According to r2SCAN, a (113)-oriented surface of CeMg₂Rh in Cmcm has a surface energy of 1.17 J/m2.

According to r2SCAN, a (13̄2)-oriented surface of Ag₁₆BiAl₁₅Se₈S₂₄ in P1 has a surface energy of 0.48 J/m2.

According to r2SCAN, the (001) surface of SrAl2O4 in P21 has a surface energy of 1.31 J/m2.

At the r2SCAN level, a (213̄0)-oriented surface of RbCo₂Al₉ in P6/mmm (no spin) shows a surface energy of 1.31 J/m2.

At the r2SCAN level, a (101)-oriented surface of Zr₂Ru₅SiB₂ in P4/mbm shows a surface energy of 2.92 J/m2.

At the r2SCAN+rVV10 level, a (001)-oriented surface of La₃BiO₂ in C2/m shows a surface energy of 0.60 J/m2.

According to r2SCAN+rVV10, a (201)-oriented surface of L10 CuAu has a surface energy of 1.61 J/m2.

At the r2SCAN+rVV10 level, a (0001)-oriented surface of Ti₂V₂C₃ in R3̄m shows a surface energy of 2.87 J/m2.

According to r2SCAN+rVV10, a (110)-oriented surface of Mg₄NiRh in I422 (no spin) has a surface energy of 1.34 J/m2.

According to r2SCAN, the (010) surface of V5GaC2 in Immm has a surface energy of 2.78 J/m2.

At the r2SCAN level, the (201) surface of Zr5Se in C2/m shows a surface energy of 1.18 J/m2.

According to PBEsol, a (010)-oriented surface of NbMoB in Cmcm has a surface energy of 3.51 J/m2.

According to r2SCAN, a (134̄)-oriented surface of ScCd₈Al₇Sb₈Te₈ in P1 has a surface energy of 0.42 J/m2.

At the r2SCAN level, the (213) surface of Rh2HfSn in I4/mmm shows a surface energy of 1.69 J/m2.

According to r2SCAN, the (11-1) surface of Zn2Si2SbP3 in C2 has a surface energy of 0.80 J/m2.

According to r2SCAN, a (112̄0)-oriented surface of Hf₂RuAl₃ in P6₃/mmc has a surface energy of 2.04 J/m2.

At the r2SCAN level, the (110) surface of La2InTe in P4/mmm shows a surface energy of 0.60 J/m2.

According to r2SCAN, a (110)-oriented surface of ThRuSi₃ in I4mm has a surface energy of 1.57 J/m2.

According to r2SCAN+rVV10, a (110)-oriented surface of Li₂ZnSnS₄ in I4̄2m has a surface energy of 0.75 J/m2.

At the r2SCAN level, a (112̄1)-oriented surface of Ti₃Rh₂Cd₃ in P6̄2m shows a surface energy of 1.54 J/m2.

At the r2SCAN level, a (101)-oriented surface of SrAg₂Ga in Pnma shows a surface energy of 0.71 J/m2.

According to PBEsol, a (110)-oriented surface of Mo₃Zn₃N in Fd3̄m has a surface energy of 2.31 J/m2.

According to r2SCAN, a (110)-oriented surface of Sc₂Ir₅GeB₂ in P4/mbm has a surface energy of 1.96 J/m2.

According to r2SCAN, a (001)-oriented surface of Mg₂In₂Te₅ in C2 has a surface energy of 0.34 J/m2.

According to r2SCAN, the (101) surface of Hf14ZrTaO32 in P1 has a surface energy of 1.53 J/m2.

At the r2SCAN level, a (110)-oriented surface of Ca₂CuO₃ in Immm shows a surface energy of 1.03 J/m2.

According to r2SCAN, a (101̄0)-oriented surface of BaCuSb in P6₃/mmc has a surface energy of 0.61 J/m2.

At the r2SCAN level, a (011̄2)-oriented surface of Ti₅Hg₂C₃ in R3̄m shows a surface energy of 1.86 J/m2.

At the r2SCAN level, a (111)-oriented surface of Cd₂Ta₂O₇ in Fd3̄m shows a surface energy of 1.42 J/m2.

At the r2SCAN level, a (201)-oriented surface of HoAg₁₆In₁₅Se₁₆S₁₆ in C2 shows a surface energy of 0.40 J/m2.

According to r2SCAN, a (013)-oriented surface of Y₃Co₂Ga₉ in Immm has a surface energy of 1.27 J/m2.

According to r2SCAN, a (0001)-oriented surface of ordered EuIn₁.₅Al₀.₅ in P3m1 has a surface energy of 0.83 J/m2.